Simulation summary

PET-OMat-S (machine-learned potential) predicts that B4GaGeMn10 (space group I422) has a formation enthalpy of -0.31 eV atom⁻¹.

SG4 predicts that Ba3P2S8 (barium tetrathiophosphate) (space group P-3m1) (remark: doubtful: it includes the strain energy of another functional's geometry) has a formation enthalpy of -1.26 eV atom⁻¹.

DFT-r2SCAN predicts that BeMg2SSeTe (space group Cm) has a formation enthalpy of -1.14 eV atom⁻¹.

DFT-HSE06 gives ordered Sr0.5Ca1.5AuO2Cl (space group Pm) a formation enthalpy of -2.18 eV atom⁻¹.